Computed values

a regular O atom near the interface of amorphous Al2O3 on amorphous In3GaZn2O8, 2.3 Å into the amorphous In3GaZn2O8 from interface 1, total charge +1, reaction: O-H → H on another O, sought towards the channel's middle by HISS (remark: one path at one site in one model; an end point may not be fully relaxed; the reactants have a lower arrangement; not checked against measurements) -> forward reaction barrier 0.21 eV, reaction energy (negative = exothermic) -0.73 eV
carbon dangling bond back-bonded to three silicon atoms near the interface of SiO$_{2}$ on the polar basal faces of 4H-SiC (model #3), 0.8 Å into the 4H-SiC from interface 2, the C face, (000-1), of 4H-SiC against SiO2, total charge 0, reaction: C• + H2 → C-H + H by r2SCAN (remark: one path at one site in one model; the same calculation in HSE06 missed its lab check) -> forward reaction barrier 0.62 eV, activation energy for the reverse reaction, E$_{a}$,r 0.47 eV, reaction energy (negative = exothermic) 0.14 eV
Si dangling bond (Si_2Ge≡Si•) near the interface between nitrided SiO$_{2}$ and Si$_{0.75}$Ge$_{0.25}$(110) strained to the Si lattice, 0.9 Å into the Si0.75Ge0.25 from interface 2, total charge 0, reaction: Si• + H2 → Si-H + H by RPBE (remark: one path at one site in one model; the released atom ends up bonded, not free; the same calculation in HSE06 missed its lab check) -> forward reaction barrier 0.92 eV, activation energy for the reverse reaction, E$_{a}$,r 0.48 eV, reaction energy (negative = exothermic) 0.44 eV
•Si≡O3 defect near the interface of SiO$_{2}$ on Si-strained Si$_{0.5}$Ge$_{0.5}$(001), 3.6 Å into the amorphous SiO2 from interface 2, total charge 0, reaction: Si• + H2 → Si-H + H by LC-ωPBE (remark: one path at one site in one model; the same calculation in HSE06 missed its lab check) -> forward reaction barrier 0.52 eV, activation energy for the reverse reaction, E$_{a}$,r 0.27 eV, reaction energy (negative = exothermic) 0.25 eV
oxygen vacancy near the a-SiO$_{2}$/a-InGaZnO$_{4}$ interface, 1.2 Å into the amorphous InGaZnO4 from interface 2, total charge +1, reaction: H in the O vacancy → the vacancy + H on a nearby anion by HSE06 (remark: one path at one site in one model; not checked against measurements) -> forward reaction barrier 0.95 eV
a regular O atom near the interface of amorphous HfO2 on amorphous InGaZn4O7, 0.6 Å into the amorphous InGaZn4O7 from interface 1, total charge +1, reaction: O-H → H on another O, sought towards the channel's middle by HISS (remark: one path at one site in one model; not checked against measurements) -> forward reaction barrier 0.11 eV, activation energy for the reverse reaction, E$_{a}$,r 0.18 eV, reaction energy (negative = exothermic) -0.06 eV
oxygen vacancy near the a-HfO$_{2}$/a-In$_{3}$GaZn$_{2}$O$_{8}$ interface, 0.5 Å into the amorphous In3GaZn2O8 from interface 1, total charge +2, reaction: H in the O vacancy + H on a nearby anion → the vacancy + H2 by r2SCAN (remark: one path at one site in one model; the reactants have a lower arrangement; not checked against measurements) -> forward reaction barrier 0.78 eV, reaction energy (negative = exothermic) 0.67 eV
O vacancy near the interface of m-HfO$_{2}$(001) on a-SiO$_{2}$, 6.0 Å into the amorphous SiO2 from interface 1, total charge 0, reaction: Si-Si + H2 → Si-H + H-Si by RPBE (remark: one path at one site in one model; an end point may not be fully relaxed; the path dips below its start; the reactants have a lower arrangement; not checked against measurements) -> forward reaction barrier 2.42 eV, reaction energy (negative = exothermic) 0.03 eV